With DFT-PBEsol, we obtain for ordered PtNiSi0.5Ge1.5 [No. 6] (+2% biaxial strain in the (001) plane) an atomic volume of 14.6 A^3/atom. Calculations on Co3PtGeSi3 [No. 146] with PET-OMat-S (machine-learned potential) yield a GH of 67.64 GPa, a Young's modulus (Voigt–Reuss–Hill average) of 181.6 GPa, a C11 of 284.1 GPa, a C12 of 147.4 GPa, a C13 of 137.8 GPa and a C33 of 314.6 GPa.